Calculated properties

(0001)-oriented graphite, one impact of a neutral 5 eV Ar atom, projectile launched 45° from the normal, aimed to miss one top-layer carbon atom by 2.00 Å and another by 1.01 Å, 0 K substrate by r2SCAN molecular dynamics (remark: the total energy wasn't well conserved; one trajectory, not a mean) -> greatest recoil energy of any of the slab's C atoms 0.32 eV